[PBEsol] VMo3Ru12 (Imm2, no. 44): mean nearest-neighbour (NN) distance of molybdenum for a coordination number of 12 = 2.686 Å